Simulation summary

PBE predicts that the (010) surface of FeCoB2 [Amm2] (4.3 Å film) has a density of states N(E) averaged over approximately EF ± 0.2 eV of 0.901 states/eV per atom, a spin polarization ratio near the Fermi energy of -46.11 % and a largest atomic spin magnetic moment of 2.067 μ_B.

PBEsol+D3(BJ) gives orthorhombic LiBC5 [#38] a density of states N(E) averaged over approximately EF ± 0.2 eV of 0.022 states/eV per atom.

RPBE predicts that orthorhombic Ti2TaAl3 (110) [#47] (9.2 Å film) has a density of states N(E) averaged over approximately EF ± 0.2 eV of 0.918 states/eV per atom.

PBEsol gives a (10-10) slab of Sc2Al (about 13 Å thick) a density of states N(E) averaged over approximately EF ± 0.2 eV of 1.025 states/eV per atom.

PBEsol predicts that ilmenite TiFeO3 [R-3] has a density of states N(E) averaged over approximately EF ± 0.2 eV of 0.392 states/eV per atom, a spin polarization ratio near the Fermi energy of -100 % and a largest atomic spin magnetic moment of 3.321 μ_B. In the lab, TiFeO3 (R-3) shows an ordered moment of 4 μB (for Fe, approximate, neutron diffraction).

PBEsol gives the (100) surface of BiAs [C2/m] (10.8 Å film) a density of states N(E) averaged over approximately EF ± 0.2 eV of 0.144 states/eV per atom.

PBE gives a (10-10) film of Ag (about 10 Å thick, with Au for the outermost Ag) a density of states N(E) averaged over approximately EF ± 0.2 eV of 0.277 states/eV per atom.

r²SCAN+D3(BJ) gives O1-CoO2 [#164] a density of states N(E) averaged over approximately EF ± 0.2 eV of 0.666 states/eV per atom, an average electron speed at the Fermi level of 1.829 10⁵ m/s, a spin polarization ratio near the Fermi energy of -94.70 % and a largest atomic spin magnetic moment of 0.698 μ_B.

PBE predicts that trigonal MnFeTe2 [#164] (remark: doubtful) has a density of states N(E) averaged over approximately EF ± 0.2 eV of 0.494 states/eV per atom and a spin polarization ratio near the Fermi energy of 31.49 %.

PBEsol predicts that the (010) surface of Hf4ZnSn [C2/m] (5.4 Å film) has a density of states N(E) averaged over approximately EF ± 0.2 eV of 1.035 states/eV per atom.

r2SCAN predicts that rock-salt TiN has a density of states N(E) averaged over approximately EF ± 0.2 eV of 0.409 states/eV per atom and an average electron speed at the Fermi level of 7.266 10⁵ m/s.

r2SCAN predicts that orthorhombic NbPS [#71] has a density of states N(E) averaged over approximately EF ± 0.2 eV of 0.536 states/eV per atom.

PBE gives Ta3CN2 [Amm2] a density of states N(E) averaged over approximately EF ± 0.2 eV of 0.217 states/eV per atom.

PBE+rVV10L predicts that monoclinic MnRhP4 (110) [#10] (4.8 Å film) (remark: doubtful) has a density of states N(E) averaged over approximately EF ± 0.2 eV of 0.265 states/eV per atom.

PBEsol gives tetragonal RbMoRuAs2 (100) [#119] (5.8 Å film) a density of states N(E) averaged over approximately EF ± 0.2 eV of 1.104 states/eV per atom.

PBE gives orthorhombic VTiO4 (100) [#65] (9.8 Å film) a density of states N(E) averaged over approximately EF ± 0.2 eV of 0.332 states/eV per atom, a spin polarization ratio near the Fermi energy of 97.37 % and a largest atomic spin magnetic moment of 0.995 μ_B.

PBEsol predicts that trigonal ordered MnS0.5Se0.5 (11-20) [#156] (6.0 Å film) (remark: not the ground state; doubtful) has a density of states N(E) averaged over approximately EF ± 0.2 eV of 0.340 states/eV per atom and a spin polarization ratio near the Fermi energy of 54.52 %.

PBEsol predicts that Heusler LiAg2In (110) [#225] (9.4 Å film) has a density of states N(E) averaged over approximately EF ± 0.2 eV of 0.333 states/eV per atom.

PBEsol gives orthorhombic YSc5N6 (010) [#65] (13.6 Å film) a density of states N(E) averaged over approximately EF ± 0.2 eV of 0.021 states/eV per atom.

LDA gives an atomically thin sheet of orthorhombic VOCl [#59] (1 layer) a density of states N(E) averaged over approximately EF ± 0.2 eV of 0.854 states/eV per atom, a spin polarization ratio near the Fermi energy of 100 % and a largest atomic spin magnetic moment of 2.102 μ_B.

vdW-DF-C09 gives tetragonal ZrMoTe8 [#89] a density of states N(E) averaged over approximately EF ± 0.2 eV of 0.305 states/eV per atom.

LDA predicts that orthorhombic ordered PdSn0.5Ge0.5 (100) [#31] (3.6 Å film) (remark: doubtful) has a density of states N(E) averaged over approximately EF ± 0.2 eV of 0.773 states/eV per atom.

PBEsol predicts that the (100) surface of ZrTiSi2 [Pmn21] (7.4 Å film) has a density of states N(E) averaged over approximately EF ± 0.2 eV of 0.608 states/eV per atom.

PBE gives the (110) surface of HfTiGe2Si2 [F222] (8.7 Å film) a density of states N(E) averaged over approximately EF ± 0.2 eV of 0.538 states/eV per atom.

PBEsol predicts that Mn2Sb [P4/nmm] (remark: not the ground state) has a density of states N(E) averaged over approximately EF ± 0.2 eV of 0.869 states/eV per atom, a spin polarization ratio near the Fermi energy of -29.60 % and a largest atomic spin magnetic moment of 3.023 μ_B. In experiments on it, the ordered moment is 2.1 μB (for Mn, site I, neutron diffraction).

PBEsol predicts that α-Sc (10-10) (14.4 Å film) has a density of states N(E) averaged over approximately EF ± 0.2 eV of 2.007 states/eV per atom.

PBE predicts that hcp Ru [P63/mmc] has a density of states N(E) averaged over approximately EF ± 0.2 eV of 0.811 states/eV per atom and an average electron speed at the Fermi level of 6.692 10⁵ m/s.

PBEsol gives the (110) surface of HfTiN2 [P4/mmm] (10.9 Å film) a density of states N(E) averaged over approximately EF ± 0.2 eV of 0.393 states/eV per atom.

PBE predicts that the (110) surface of AuInSn [I4mm] (9.3 Å film) has a density of states N(E) averaged over approximately EF ± 0.2 eV of 0.509 states/eV per atom.

r2SCAN predicts that trigonal ZrTa2C3 (10-10) [#164] (11.0 Å film) has a density of states N(E) averaged over approximately EF ± 0.2 eV of 0.256 states/eV per atom.

r2SCAN gives delta′-Ti2N (001) (11.0 Å film) a density of states N(E) averaged over approximately EF ± 0.2 eV of 0.528 states/eV per atom.

PBE gives tetragonal PbSi2Ge3 (100) [#119] (6.2 Å film) a density of states N(E) averaged over approximately EF ± 0.2 eV of 0.420 states/eV per atom.